DFT results

Compound & Space group & Method & zz component of the Co electric-field-gradient tensor in its principal axis system [×10²¹ V/m²] & Quadrupole asymmetry parameter for cobalt & Magnitude of the Co quadrupole coupling constant [MHz] & Highest NQR transition frequency for Co [MHz] \\
\hline
Zr3CoSi2 & Pnma & r²SCAN & 4.77 & 0.64 & 48.5 & 9.94 \\